First-principles data

Ni$_{16}$Sn$_{15}$PO$_{48}$ (R3)
functional: r2SCAN+U
remark: the magnetic order is undecided
magnetic moment: 0.00 Bohr magnetons per atom

Hf3Zr2N4 (C2/m)
functional: PBEsol
magnetic moment: 0.00 Bohr magnetons per atom

Zr3Ir (I-42m)
functional: r2SCAN
magnetic moment: 0.06 Bohr magnetons per atom

SmCrTeO$_{6}$ (P-31c)
functional: r2SCAN+U
remark: 4f moments left out
magnetic moment: 0.00 Bohr magnetons per atom

Ca$_{7}$FePt$_{24}$O$_{48}$ (Cmmm)
functional: r2SCAN
remark: the magnetic order is undecided
magnetic moment: 0.05 Bohr magnetons per atom

Y3Sc2Sb3 (P63/mcm)
functional: r2SCAN
magnetic moment: 0.20 Bohr magnetons per atom

Tl$_{4}$Nb$_{4}$O$_{13}$ (R3m)
functional: r2SCAN+rVV10
magnetic moment: 0.10 Bohr magnetons per atom

Zr$_{4}$MoZn$_{3}$ (Im-3m)
functional: r2SCAN
magnetic moment: 0.00 Bohr magnetons per atom

Er$_{2}$AsCl$_{2}$ (P-3m1)
functional: r2SCAN+rVV10
remark: 4f moments left out
magnetic moment: 0.00 Bohr magnetons per atom

MnCd$_{4}$In$_{8}$Sn$_{3}$As$_{16}$ (I-4m2)
functional: r2SCAN+rVV10
magnetic moment: 0.00 Bohr magnetons per atom

Mn$_{3}$Fe (P4/mmm)
functional: r2SCAN
magnetic moment: 1.24 Bohr magnetons per atom

Ag$_{8}$Hf$_{4}$SbO$_{4}$(PO$_{4}$)$_{7}$ (P1)
functional: r2SCANh
magnetic moment: 0.00 Bohr magnetons per atom

PbFCl-type ZrOS
functional: r2SCAN+rVV10
magnetic moment: 0.00 Bohr magnetons per atom

Ca$_{2}$Zn$_{5}$Si (Cmcm)
functional: r2SCAN
magnetic moment: 0.00 Bohr magnetons per atom

ScPdSi (Pnma)
functional: r2SCAN+rVV10
magnetic moment: 0.00 Bohr magnetons per atom

KGe$_{3}$As$_{3}$ (Pnma)
functional: r2SCAN+rVV10
magnetic moment: 0.00 Bohr magnetons per atom

IrGa$_{3}$ (P6$_{3}$/mmc)
functional: r2SCAN
magnetic moment: 0.00 Bohr magnetons per atom

VCo (Pm-3m)
functional: r2SCAN
magnetic moment: 0.98 Bohr magnetons per atom

cubic SmH$_{2}$
functional: r2SCAN
remark: 4f moments left out
magnetic moment: 0.00 Bohr magnetons per atom

Pb$_{2}$Bi$_{2}$Po$_{2}$S$_{3}$ (P-3m1)
functional: r2SCAN+rVV10
magnetic moment: 0.00 Bohr magnetons per atom

Sc$_{4}$Mg$_{3}$Cu (P4/mmm)
functional: LDA
magnetic moment: 0.00 Bohr magnetons per atom

HfMoN2 (Pnma)
functional: HSE06
magnetic moment: 0.00 Bohr magnetons per atom

Mg$_{2}$CdO$_{3}$ (Cmc2$_{1}$)
functional: HSE06
magnetic moment: 0.00 Bohr magnetons per atom

Cu$_{2}$MgO$_{4}$ (I4$_{1}$/amd)
functional: r2SCAN+U
magnetic moment: 0.00 Bohr magnetons per atom